Computed values

Calculations on hexagonal AlRuMg₂ (P6₃/mmc) with MACE-MPA-0 (machine-learned potential) yield an elastic tensor component C44 of 47.40 GPa, a Hill-averaged Poisson ratio of 0.263, a longitudinal sound velocity v_l (polycrystalline) of 6.035 km/s, a S-wave velocity of the polycrystalline material of 3.425 km/s and a θ_D^el of 432.7 K.

With GFN1-xTB (tight binding), we obtain for trigonal Ga₅InAs₅Sb (P3m1) an elastic tensor component C44 of 19.67 GPa, a Hill-averaged Poisson ratio of 0.314, an empirical Vickers hardness estimate of 3.742 GPa, a longitudinal sound velocity v_l (polycrystalline) of 4.151 km/s, a S-wave velocity of the polycrystalline material of 2.160 km/s and a θ_D^el of 246.1 K.